When a neutral K vacancy defect (VK) in perovskite KMgF$_{3}$ (40-atom cell) is calculated with B3LYP, the theoretical electronic gap between occupied and empty levels is 0.000 eV, the total spin magnetic moment of the cell is 1 Bohr magnetons and the largest single-site spin moment (m$_{max}$) is 0.042 Bohr magnetons. When a sheet of PbHgTe2 (R3m) (3 layers) is calculated with SCAN (remark: doubtful: the gap is so narrow that the bands may be inverted), the hole effective mass m$_{h}$* harmonically averaged over directions is 0.546 m0. When Cu3 Ni2 (R-3m) is calculated with MEAM (force field), the atomic volume is 11.4 Å3/atom. When Ag1 K2 S4 V1 (Fddd) is calculated with SevenNet-l3i5 (machine-learned potential), the ΔE$_{f}$ is -0.97 eV atom⁻¹. We ran rigid-ion Morse (force field) on O3 Zn1 Zr1 (R3c) and found that its Voigt–Reuss–Hill shear modulus is 98.85 GPa, its Young's modulus (Voigt–Reuss–Hill average) is 250.7 GPa, its elastic tensor component C$_{11}$ is 308.8 GPa, its elastic tensor component C$_{12}$ is 114.3 GPa, its elastic tensor component C$_{13}$ is 123.2 GPa and its elastic tensor component C$_{33}$ is 283.6 GPa. We ran PBEsol on As4 Mo2 P4 Re1 W1 (P1) and found that its average distance from Re to its 7 nearest neighbors is 2.518 Å. When a C-on-N substitution (CN) (site 1 of 8) in Ge3 N8 Si3 (Pm) (12.5% C) is calculated with PBEsol, the lattice parameter a is 8.014 Å, the unit-cell parameter b is 2.982 Å, the c is 8.033 Å, the mean dopant–neighbour distance over the 3 closest atoms is 1.873 Å and the ΔV$_{atom}$/V$_{atom}$ is 2.544 %. When C1 Hf1 Mo1 N1 (P3m1) is calculated with PBE, the electronic DOS in a window of about ±0.4 eV centered on the Fermi energy is 0.367 states/eV per atom. When a (010) slab of oP10-FeB$_{4}$ (10.5 Å film) is calculated with SCAN (remark: doubtful: it includes the strain energy of another functional's geometry), the surface formation energy is 3.81 J/m². When a sheet of HfSSe (P3m1) (1 layer) is calculated with PBE+D3(BJ), the effective mass of electrons is 0.36 m0. When a neutral O vacancy defect (VO) in tetragonal ZrO$_{2}$ (48-atom cell, Zr-rich) is calculated with PBE (remark: doubtful: it includes the strain energy of another functional's geometry), the formation energy E$_{f}$ is 0.52 eV. When a Pb-on-Ga substitution (PbGa) in a sheet of Al1 Ga1 Te2 (20% Pb) is calculated with PBEsol+D3(BJ), the electron affinity (EA) is 4.13 eV.